| formula | system | method | remark | log10 of the reaction rate constant k in s⁻¹ at 25 °C, starting from the molecular precursor state beside the bond | decadic logarithm of the rate in s⁻¹, normalised per bond, with the dissolved molecules in equilibrium with 1 bar of gas at 25 °C |
|---|---|---|---|---|---|
| amorphous Si28B6P4O75 (BPSG, 3 B : 2 P : 14 Si) | reaction P=O + HCl → P(Cl)-OH of one molecule with one P=O bond, at one typical double bond, 1.45 Å long, between O bonded to 1 P in all and the attacked P, whose O ligands lie at 1.45, 1.57, 1.57 and 1.58 Å | transition-state theory on r2SCAN+rVV10 | not checked against measurements; the glass is a bond-switching model; may be several orders of magnitude too high; no tunnelling or back reaction | -14.8 | -14.8 |